DFT results

We ran HSE06 hybrid DFT on β-tungstic oxide (space group Pbcn) (at 9 GPa) (remark: doubtful: two programs disagree under PBEsol) and found that its calculated VBM–CBM gap is 2.95 eV. In experiments on WO3 (P21/c) at ambient pressure, the band gap is 2.8 eV (approximate).